First-principles data

formula & symmetry & system & method & remark & result \\
\hline
bixbyite In2O3 & Ia-3 & Ga on In's site next to Si on In's site, charge +1, C1 symmetry, local vibrational mode: the 4th highest of 4 found about its light atoms & r2SCAN & its lab check passed, but had no case like this & isotopic shift Δν in the harmonic approximation (³⁰Si relative to ²⁸Si at the Si atom of the defect) -4.3 cm^-1 \\
ordered Hf$_{0.5}$Zr$_{0.5}$O$_2$ & Pc, #7 & W$_{Hf}$-O$_{i}$ pair, polar orthorhombic phase, Hf and Zr in alternate (001) planes, charge 0, at a 3-fold site of O, C1 symmetry, local vibrational mode: the 2nd highest of 2, mostly of atoms other than the defect's O & r2SCAN & its lab check passed, but had no case like this; may lie within the host's longitudinal optical band & isotopic shift in harmonic frequency when the defect's ¹⁶O is replaced by ¹⁸O -5.6 cm^-1; change in harmonic vibrational wavenumber when one ¹⁶O located 2.44 Å from the defect's oxygen is replaced by ¹⁸O -19.1 cm^-1 \\
4H-CSi & - & antisite C on the Si sublattice neighboring a vanadium-on-Si substitution, 4H polytype, charge 0, C1 symmetry, local vibrational mode: the 5th highest of 6, mostly of atoms other than the defect's C, in a phonon gap & r2SCAN & its lab check passed, but had no case like this & harmonic isotope shift ν(¹³C) − ν(¹²C) for substitution of the defect C atom -1.0 cm^-1; harmonic frequency shift on substituting ¹³C for ¹²C at a neighbouring site 1.69 Å from the defect C atom -12.3 cm^-1 \\
wurtzite GaN & - & Mg$_{Ga}$-Be$_{i}$ pair, charge +1, Cs symmetry, local vibrational mode: the 8th highest of 8, mostly of atoms other than the defect's Be, in a phonon gap & r2SCAN & its lab check passed, but had no case like this & isotope shift of the harmonic wavenumber (²⁶Mg in place of ²⁴Mg at a Mg 2.26 Å from the defect's Be) -2.2 cm-1 \\
cubic O$_3$Y$_2$ & - & V$_{O}$-H$_{i}$ pair, charge -1, C1 symmetry, local vibrational mode: the 2nd highest of 3 & r2SCAN & - & H→D isotope shift of the defect's harmonic vibrational frequency -315.8 cm^-1; ν(H)/ν(D) (harmonic, H → D at the defect) 1.391 \\
hexagonal La2O3 & P-3m1 & Si on La's site next to interstitial O, charge -1, at a 4-fold site of O, C1 but nearly Cs symmetry, local vibrational mode: the 4th highest of 5 & r2SCAN & its lab check passed, but had no case like this; the structure may be metastable in r2SCAN & isotopic shift in harmonic frequency when the defect's ¹⁶O is replaced by ¹⁸O -3.3 cm^-1; isotopic shift Δν in the harmonic approximation (³⁰Si relative to ²⁸Si at the Si atom of the defect) -2.7 cm^-1 \\
baddeleyite (O$_2$Zr) & - & Ga$_{Zr}$-N$_{O}$ pair, charge +4, at a 3-fold site of O, C1 symmetry, local vibrational mode: the 2nd highest of 3, mainly a stretch of O-N & r2SCAN & its lab check passed, but had no case like this; the structure may be metastable in r2SCAN & harmonic ¹⁴N → ¹⁵N isotope shift for the defect N atom -27.2 cm^-1; change in harmonic vibrational frequency on ¹⁸O labelling of one ¹⁶O lying 1.26 Å from the N of the defect -27.1 cm^-1 \\
HfO2 & Pca21 & Mg on Hf's site next to Si on Hf's site, charge -2, C1 symmetry, local vibrational mode: the 2nd highest of 2, mainly a stretch of O-Si & r2SCAN & its lab check passed, but had no case like this; the structure may be metastable in r2SCAN; may lie within the host's longitudinal optical band & isotopic shift Δν in the harmonic approximation (³⁰Si relative to ²⁸Si at the Si atom of the defect) -5.1 cm^-1 \\
alpha-quartz O$_2$Si & - & S$_{O}$-Zr$_{Si}$ pair, charge +3, C1 symmetry, local vibrational mode: the only one, mainly a stretch of O-S, in a phonon gap & r2SCAN & its lab check passed, but had no case like this; may lie within the host's longitudinal optical band & Δω$_{harm}$ (³²S → ³⁴S, defect S atom) -5.9 cm^-1 \\
zinc-blende GaP & F$\bar{4}$3m, #216 & N$_{P}$-Te$_{P}$ pair, charge +1, Cs symmetry, local vibrational mode: the 2nd highest of 3 & r2SCAN & - & harmonic ¹⁴N → ¹⁵N isotope shift for the defect N atom -14.3 cm^-1 \\
cubic BAs & F-43m & vacancy of B next to interstitial H, charge 0, C3v symmetry, local vibrational mode: the 2nd highest of 2, a bend or wag of H across its bond to As, 2-fold degenerate, in a phonon gap & r2SCAN & its lab check passed, but had no case like this & H→D isotope shift of the defect's harmonic vibrational frequency -126.1 cm^-1; ν(H)/ν(D) (harmonic, H → D at the defect) 1.323 \\
B4 OZn & - & In$_{Zn}$-N$_{O}$ pair, charge 0, C3v symmetry, local vibrational mode: the highest of 2, mainly a stretch of In-N & r2SCAN & its lab check passed, but had no case like this & harmonic ¹⁴N → ¹⁵N isotope shift for the defect N atom -18.8 cm^-1 \\
wurtzite AlN & P6$_3$mc, #186 & Si$_{Al}$-Si$_{Al}$ pair, charge 0, C1 but nearly Cs symmetry, local vibrational mode: the highest of 2, mainly a stretch of N-Si & r2SCAN & may lie within the host's longitudinal optical band & harmonic frequency shift Δω of the defect with a ³⁰Si–³⁰Si pair relative to ²⁸Si–²⁸Si -5.7 cm^-1 \\
2H-S$_2$W & P6$_3$/mmc, #194 & C$_{S}$-V$_{W}$ pair, 2H polytype, at the measured lattice, charge -2, C1 symmetry, local vibrational mode: the highest of 4 & r2SCAN & - & harmonic isotope shift ν(¹³C) − ν(¹²C) for substitution of the defect C atom -27.3 cm^-1 \\
α-OSn & - & N$_{O}$-H$_{i}$ pair, charge 0, C1 but nearly Cs symmetry, local vibrational mode: the 2nd highest of 4, a bend or wag of H across its bond to N & r2SCAN & - & H→D isotope shift of the defect's harmonic vibrational frequency -283.6 cm^-1; ν(H)/ν(D) (harmonic, H → D at the defect) 1.387; harmonic ¹⁴N → ¹⁵N isotope shift for the defect N atom -0.9 cm^-1 \\
ZB AsGa & - & Se$_{As}$-H$_{i}$ pair, charge 0, C3v symmetry, local vibrational mode: the highest of 2, mainly a stretch of Ga-H & r2SCAN & - & H→D isotope shift of the defect's harmonic vibrational frequency -496.7 cm^-1; ν(H)/ν(D) (harmonic, H → D at the defect) 1.407 \\
MgO & Fm-3m & Ti on Mg's site next to interstitial H, charge +1, C3v symmetry, local vibrational mode: the highest of 2, mainly a stretch of Ti-H & r2SCAN & - & H→D isotope shift of the defect's harmonic vibrational frequency -604.5 cm^-1; ν(H)/ν(D) (harmonic, H → D at the defect) 1.397 \\
ZrSiO4 & I41/amd & Al on Si's site next to interstitial H, charge 0, C1 symmetry, local vibrational mode: the 3rd highest of 4, a bend or wag of H across its bond to O, in a phonon gap & r2SCAN & its lab check passed, but had no case like this & change in harmonic vibrational frequency on ¹⁸O labelling of one ¹⁶O lying 0.98 Å from the H of the defect -4.8 cm^-1 \\